Calculated properties

Na$_{3}$InCl$_{6}$ (P$\bar{3}$1c, No. 163)
functional: r2SCAN
lattice constant a: 6.890 Å
lattice constant c: 12.44 Å

TiPd$_{2}$ (I4/mmm, No. 139), Li dopant on a Pd site ($\mathrm{Li_{Pd}}$), sublattice concentration 1/18
functional: r2SCAN
lattice constant a: 3.249 Å
lattice constant c: 8.627 Å
mean distance from the doped site to its 14 nearest neighbours: 2.873 Å
change in volume per atom: -0.311 %

platinum, substitutional Mo ($\mathrm{Mo_{Pt}}$), sublattice concentration 1/27
functional: r2SCAN
lattice constant a: 3.939 Å
mean distance from the doped site to its 12 nearest neighbours: 2.743 Å
change in volume per atom: -0.051 %

CsMg$_{2}$Cd$_{2}$As$_{3}$ (P$\bar{4}$m2, No. 115)
functional: r2SCAN
lattice constant a: 4.493 Å
lattice constant c: 10.90 Å

HfCr$_{2}$Al$_{5}$ (C2/m, No. 12)
functional: r2SCAN
lattice constant a: 5.495 Å
lattice constant b: 5.707 Å
lattice constant c: 8.142 Å

Y$_{5}$SbBi$_{4}$ (Immm, No. 71)
functional: r2SCAN
lattice constant a: 4.455 Å
lattice constant b: 6.300 Å
lattice constant c: 22.27 Å
density: 7.451 g/cm³
mean distance to the nearest neighbour: 3.139 Å
shortest distance between two atoms: 3.115 Å

Sr$_{8}$Sn$_{4}$PO$_{15}$ (Cmm2, No. 35)
functional: r2SCAN
lattice constant a: 8.467 Å
lattice constant b: 8.491 Å
lattice constant c: 12.35 Å

TaMo$_{3}$Se$_{7}$Te (P3m1, No. 156), Br dopant on a Te site ($\mathrm{Br_{Te}}$), sublattice concentration 1/4
functional: r²SCAN+D3(BJ)
lattice constant a: 3.361 Å
lattice constant c: 25.98 Å
mean distance from the doped site to its 3 nearest neighbours: 2.591 Å
change in volume per atom: -1.028 %

Hf5Te4 (I4/m), Se substituting for Te, 1 in 12
functional: r2SCAN
lattice constant a: 10.71 Å
lattice constant c: 3.759 Å
mean distance from the doped site to its 6 nearest neighbours: 2.800 Å
change in volume per atom: -1.077 %

alpha-PbO2-type germanium dioxide, vanadium dopant on a Ge site, sublattice concentration 1/8
functional: r2SCAN
lattice constant a: 4.326 Å
lattice constant b: 5.326 Å
lattice constant c: 4.797 Å
mean distance from the doped site to its 6 nearest neighbours: 1.919 Å
change in volume per atom: 0.912 %

MnCo$_{2}$Al (P4/mmm, No. 123)
functional: r2SCAN
lattice constant a: 3.991 Å
lattice constant c: 2.852 Å

Ag$_{8}$Sn$_{3}$ (C2/m, No. 12)
functional: r2SCAN
lattice constant a: 9.447 Å
lattice constant b: 4.250 Å
lattice constant c: 10.81 Å

AgHg$_{2}$InS$_{4}$ (Cm, No. 8), Al dopant on a Hg site ($\mathrm{Al_{Hg}}$) (site 1 of 2), sublattice concentration 1/8
functional: r2SCAN
lattice constant a: 15.29 Å
lattice constant b: 4.128 Å
lattice constant c: 7.190 Å
mean distance from the doped site to its 4 nearest neighbours: 2.300 Å
change in volume per atom: -0.792 %

Zn3Ta2O8 (C2/c), S substituting for O (site 4 of 4), 1 in 16
functional: HSE06
lattice constant a: 9.046 Å
lattice constant b: 8.598 Å
lattice constant c: 9.596 Å
mean distance from the doped site to its 3 nearest neighbours: 2.292 Å
change in volume per atom: 4.340 %

CaAg2GeSi (I4mm)
functional: PBEsol
lattice constant a: 4.251 Å
lattice constant c: 10.60 Å
density: 6.183 g/cm³
mean distance to the nearest neighbour: 2.597 Å
shortest distance between two atoms: 2.340 Å

InGaSSe (P2/m, No. 10)
functional: PBEsol
lattice constant a: 4.736 Å
lattice constant b: 3.848 Å
lattice constant c: 10.29 Å

Ta$_{2}$TiO$_{6}$ (Cm, No. 8)
functional: r2SCAN
lattice constant a: 9.044 Å
lattice constant b: 6.786 Å
lattice constant c: 7.414 Å
density: 8.154 g/cm³
mean distance to the nearest neighbour: 1.968 Å
β of the conventional cell: 115.1 °

Zr2S3Se (C2/m)
functional: r²SCAN+D3(BJ)
lattice constant a: 16.01 Å
lattice constant b: 3.708 Å
lattice constant c: 12.40 Å

SrSnF$_{6}$ (Fm$\bar{3}$m, No. 225), In dopant on a Sn site ($\mathrm{In_{Sn}}$), sublattice concentration 1/4
functional: r2SCAN
lattice constant a: 8.779 Å
mean distance from the doped site to its 6 nearest neighbours: 2.033 Å
change in volume per atom: 0.791 %

1T-PtSe2 (P-3m1), Y substituting for Pt, 1 in 9
functional: r²SCAN+D3(BJ)
lattice constant a: 3.711 Å
lattice constant c: 5.753 Å
mean distance from the doped site to its 6 nearest neighbours: 2.787 Å
change in volume per atom: 8.259 %

Ba3ZrTa2O9 (P4/mmm), N substituting for O (site 2 of 4), 1 in 18
functional: r2SCAN
lattice constant a: 4.128 Å
lattice constant c: 12.44 Å
mean distance from the doped site to its 2 nearest neighbours: 2.016 Å
change in volume per atom: 0.381 %

YScInN$_{3}$ (Imm2, No. 44), S dopant on a N site ($\mathrm{S_{N}}$) (site 2 of 3), sublattice concentration 1/15
functional: PBEsol
lattice constant a: 3.341 Å
lattice constant b: 4.728 Å
lattice constant c: 9.964 Å
mean distance from the doped site to its 6 nearest neighbours: 2.550 Å
change in volume per atom: 3.121 %

Sc$_{2}$Pd (Fd$\bar{3}$m, No. 227), La dopant on a Sc site ($\mathrm{La_{Sc}}$) (14-fold site), sublattice concentration 1/16
functional: r2SCAN
lattice constant a: 12.55 Å
mean distance from the doped site to its 2 nearest neighbours: 2.955 Å
change in volume per atom: 2.441 %

Pt$_{8}$Pd, (110)-oriented slab, parent-cubic {100} orientation, with a thickness of about 12 Å
functional: PBEsol
lattice constant a: 3.912 Å
lattice constant b: 11.73 Å
mean distance to the nearest neighbour: 2.732 Å
height between the outermost atoms: 9.651 Å

Y$_{3}$GaN (R$\bar{3}$m, No. 166), Si dopant on a Ga site ($\mathrm{Si_{Ga}}$), sublattice concentration 1/7
functional: r2SCAN
lattice constant a: 6.688 Å
lattice constant c: 8.190 Å
mean distance from the doped site to its 12 nearest neighbours: 3.335 Å
change in volume per atom: -0.481 %

BaSrCl$_{4}$ (R$\bar{3}$m, No. 166)
functional: HSE06
lattice constant a: 5.083 Å
lattice constant c: 24.81 Å
density: 3.292 g/cm³
mean distance to the nearest neighbour: 3.059 Å
shortest distance between two atoms: 3.015 Å

hcp Co (P63/mmc)
functional: r2SCAN
lattice constant a: 2.467 Å
lattice constant c: 4.016 Å
experiment: a = 2.51 Å (hexagonal)

Sc$_{4}$CdZnO$_{8}$ (F$\bar{4}$3m, No. 216)
functional: r2SCAN
lattice constant a: 8.868 Å

BeZnS$_{2}$ (Pmn2$_{1}$, No. 31)
functional: PBEsol
lattice constant a: 3.592 Å
lattice constant b: 7.233 Å
lattice constant c: 5.096 Å
density: 3.474 g/cm³
mean distance to the nearest neighbour: 2.144 Å
mean distance from Zn to its 4 nearest neighbours: 2.301 Å

Cu2InGaO4 (P-3m1), Si substituting for Ga, 1 in 4
functional: r2SCAN
lattice constant a: 3.128 Å
lattice constant c: 11.61 Å
mean distance from the doped site to its 6 nearest neighbours: 1.863 Å
change in volume per atom: -0.365 %

Li$_{3}$VOF$_{5}$ (P1, No. 1)
functional: r2SCAN
lattice constant a: 4.933 Å
lattice constant b: 4.940 Å
lattice constant c: 5.152 Å

Cs$_{2}$ScCl$_{5}$ (P4/mmm, No. 123), S dopant on a Cl site ($\mathrm{S_{Cl}}$) (6-fold site), sublattice concentration 1/20
functional: r2SCAN
lattice constant a: 7.509 Å
lattice constant c: 5.048 Å
mean distance from the doped site to its 2 nearest neighbours: 2.510 Å
change in volume per atom: 0.318 %